Computed values

1. an isolated pair of neutral Fe and As atoms, lowest electronic state found, spin-unrestricted: scalar-relativistic MP2 (remark: unlike r2SCAN's) difference between the numbers of majority- and minority-spin electrons at 1.6 Å 5
2. amorphous phase of In-Ga-Zn-O with 1:3:2 cation stoichiometry, O atom (bonded to 1 In, 1 Ga and 1 Zn; 3.42 Å from the defect) at an O vacancy holding one H (charge -1; as H on metal; the missing O was bonded to 3 Ga; nearest metals Ga at 1.4 Å, In at 2.1 Å, Zn at 2.4 Å, Ga at 3.3 Å and Ga at 3.4 Å): r²SCAN (remark: not checked against measurements; a learned potential made the glass; metals trap two of the electrons, and in HSE06 such forms are almost never as stable as charge +1; without the cell's charged background, about 0.2 eV higher per unit of positive charge; with the core hole its sign may differ) initial-state oxygen 1s core-electron binding energy minus its mean value in the film without defects -0.51 eV, defect-induced initial-state shift in the O 1s binding energy of the same atom -0.59 eV